Simulation summary

When monoclinic Y4O2IBr3 (space group Cm, monoclinic) is calculated with r²SCAN+D3(BJ), the E_form is -2.58 eV per atom.

We ran PBEsol on a neutral Te-on-Zn antisite (Te_Zn) (site 5 of 8) in trigonal Zn8S5Se2Te (space group P3m1, trigonal) (48-atom cell) and found that its calculated HOMO-LUMO gap is 0.000 eV.

We ran HSE06 on tetragonal Cu-Sn compound Cu8Sn (001) (space group I4/mmm, tetragonal) (5.6 Å film) (remark: doubtful: it includes the strain energy of another functional's geometry) and found that its surface energy per unit area is 1.25 J m⁻².

When a neutral missing I atom (V_I) (next to 3 Ge) in a sheet of SrGe2I6 (27-atom cell) is calculated with HSE06, the EA is 4.13 eV.

We ran PBEsol on monoclinic Ni-Al compound Ni2Al5 (001) (space group C2/c, monoclinic) (13.2 Å film) and found that its surface energy per unit area is 1.81 J m⁻².

We ran LDA on orthorhombic Cs2HgClBr3 (100) (space group Immm, orthorhombic) (10.9 Å film) (remark: doubtful: it includes the strain energy of another functional's geometry) and found that its surface energy per unit area is 0.19 J m⁻².

When the neutral Co self-interstitial (Co_i) in tetragonal U-Co-Ga compound UCoGa5 (space group P4/mmm, tetragonal) (28-atom cell, from the pure elements) is calculated with PET-OMat-S (machine-learned potential), the ΔEf is 0.72 eV.

When monoclinic Pd-Ag-Zn compound Pd8AgZn2 (100) (space group C2/m, monoclinic) (19.6 Å film) is calculated with LDA, the calculated Eg is 0.00 eV.